Simulation summary

When the reaction C3H9Si* + HNMe2 → C5H15NSi + H* (HNMe2 = dimethylamine) at a full inhibitor layer of (dimethylamino)trimethylsilane (bound by SiMe3(NMe2) + H* → SiC3H9* + C2H7N; 0.7 per nm²) on methylated amorphous SiO2 (a model of SiOCH), with 2.8 Si-CH3 and 1.4 OH per nm² (1.45 nm² cell, gas at 10 Pa) is calculated with transition-state theory on HSE06-D3(BJ)//r2SCAN+rVV10 (remark: r2SCAN+rVV10 missed its lab check on layers' densities and losses; a higher saddle may lie on the way; one patch of a glass that a learned potential made; the slab may have a lower form), the Arrhenius activation energy of the surface reaction starting from the adsorbed state at 250 °C is 1.19 eV, the log10 of the rate constant from the adsorbed state in s⁻¹ at 250 °C is -1.2, the log10 of the rate constant of the reverse reaction in s⁻¹ at 250 °C is 6.5 and the log10 of the fraction of impinging molecules that react at 250 °C is -14.1.
When the reaction OH* + OctSH → C8H17S* + H2O (OctSH = 1-octanethiol) on amorphous HfO₂ surface with an OH density of 6.7 nm⁻² (2.39 nm² surface unit cell, gas-phase pressure of 10 Pa) is calculated with transition-state theory on rev-vdW-DF2//r2SCAN+rVV10 (remark: this method missed its lab check on sticking probabilities; a lower path may exist; one patch of a glass that a learned potential made), the Arrhenius activation energy of the surface reaction starting from the adsorbed state at 250 °C is 0.49 eV, the log10 of the rate constant from the adsorbed state in s⁻¹ at 250 °C is 7.5, the log10 of the rate constant of the reverse reaction in s⁻¹ at 250 °C is 12.1 and the log10 of the fraction of impinging molecules that react at 250 °C is -3.4.